Simulation summary

We ran PBEsol on the (110) surface of La3AuZn2 in P4/mmm (5.3 Å film) and found that its E_vac − E_F is 2.80 eV.
When a film with its surfaces parallel to the (110) planes of Hf₂ZnIn (with a thickness of about 8 Å) is calculated with r2SCAN, the E_vac − E_F is 3.97 eV.